First-principles data

PBE0 predicts that Ba3SrHf4O12 [Im-3m] has a band gap by PBE0 of 5.97 eV. r2SCAN meta-GGA predicts that Ni2BeSi [Fm-3m] has an energy of formation of -0.5 eV per atom. r2SCAN meta-GGA predicts that ScZrTa2N4 [P-3m1] has a density of 10.47 g/cm³, an energy above competing phases of 82 meV/atom, a cohesive energy of 7.28 eV/atom and a states at Fermi level of 0.37 per eV per atom. r2SCAN meta-GGA gives Li3Al [Pm-3m] an energy of formation of 0.0 eV per atom. perturbation theory (r²SCAN) gives marcasite-type RuAs2 an electronic permittivity, as AMSET was given it of 19.8. r²SCAN+rVV10 predicts that TlYTe2 [R-3m] has a net moment of 0.0 μB per atom. r2SCAN meta-GGA predicts that the (100) surface of Sn8Si4TeSe5S10 [P1] has a surface energy of 0.2 J/m². HSE06 hybrid DFT gives CoGa2S4 [I-4] a birefringence at 248 nm on HSE06's bands of 0.124 and a refractive index at 248 nm on HSE06's bands of 2.93. r2SCAN meta-GGA predicts that the (10-10) surface plane of CuRhTe2 [P-3m1] has a surface energy of 0.6 J/m². r²SCANh predicts that MoBO4 [I4_1/amd] has a volume of 9 Å³ per atom. r2SCAN meta-GGA gives the (101) surface plane of Sc2MoB5 [Cmcm] a work function of 3.9 eV. Boltzmann equation in the hybrid HSE06 predicts that Mg4Zr15O34 [P-1] (temperature: 300) has a mean lattice thermal conductivity at 300 K by the Boltzmann equation in HSE06 of 1.93 W/(m K), a lattice thermal conductivity in its worst direction at 300 K by the Boltzmann equation in HSE06 of 1.74 W/(m K), a ratio of the best direction's lattice thermal conductivity to the worst's at 300 K by the Boltzmann equation in HSE06 of 1.19, a mean width of the phonons, as a share of their frequency, at 300 K by the Boltzmann equation in HSE06 of 5.16 % and a share of the lattice thermal conductivity that is tunnelling between modes at 300 K by the Boltzmann equation in HSE06 of 55.83 %. DFT (PBEsol) predicts that TiV3B4 [Pmm2] has a net moment of 0.0 μB per atom. r2SCAN meta-GGA gives CaHg2O2 [R-3m] a volume of 20 Å³ per atom. r2SCAN meta-GGA gives TmGaAl [P-6m2] a logarithmic mean energy of the phonons that couple in r2SCAN of 12.2 meV, a London penetration depth without defects in r2SCAN of 46 nm, a coherence length without defects in r2SCAN of 2444 nm and a product of λ and the phonons' mean square energy in r2SCAN of 131 meV². r²SCAN+rVV10 predicts that the (010) surface of Ag3TaS4 [Pmn21] has an ionization potential of 6.0 eV. r²SCANh predicts that MgInGaSnN4 [Pc] (remark: without LO-TO splitting) has a top optical phonon of 680 cm⁻¹. r2SCAN meta-GGA predicts that the (311) surface plane of Sr6Mg23Zn [Fm-3m] has a surface energy of 0.7 J/m². r2SCAN meta-GGA gives Li2HgTe2 [Fdd2] an electronic permittivity by r2SCAN of 7.32. r²SCAN+rVV10 predicts that the (30-2) surface plane of CdZnIn4Sn2As8 [C2] has a surface energy of 0.7 J/m². HSE06+D3 gives PtSnS4 [P2/m] a net moment of 0.0 μB per atom. r²SCAN's bands and phonons, by Fröhlich's formula predicts that Zn2PtO4 [Imma] has a Fröhlich coupling α of the more strongly coupled carrier, with r2SCAN's phonons of 1.9. r²SCAN+rVV10 gives HfTi2B6 [R-3m] a bulk modulus of 260 GPa. r²SCAN, with independent particles gives Tm6TaO12 [R-3] a film's extinction coefficient k at 365 nm of 0.02 and a film's refractive index n at 365 nm of 1.97.